Calculated properties

compound; symmetry; case; functional; energy relative to the Cmc21 order with 33% unlike pairs [meV/atom]
Al1 As3 Ga2; Cmc2₁, orthorhombic; ordering with Cmc21 symmetry, 44% of pairs unlike; MACE-MPA-0 (machine-learned potential); -0.316